Calculated properties

reaction Cu(iPr-amd)* → Cu* + iPr-amd* on Al-terminated θ-CuAl2(001) precovered with 6.6 CH3 per nm², 1.83 nm² cell, iPr-amd: N,N'-diisopropylacetamidinate / rev-vdW-DF2 (remark: the surface itself rearranges; the layer rearranges into a higher form than its reference, and a lower one may exist) / Cu-N separation at the saddle point for the dissociating bond: 2.86 Å / rigid-slab imaginary frequency at the first-order saddle point, given as a positive number: 62 cm⁻¹ / transition-state net Bader charge of the adsorbate: -1.46 e / ZPE difference between transition state and initial state: -0.05 eV